First-principles data

B20 PtAl (P213), ruthenium incorporated on the platinum sublattice, 1 in 16; rev-vdW-DF2 (remark: doubtful: it includes the strain energy of another functional's geometry); substitution energy: 1.39 eV
Fe2Nb2O7 (C2/m), (010) surface, 8.1 Å film; DFT (PBEsol); magnetization M: 0.73 Bohr magnetons per atom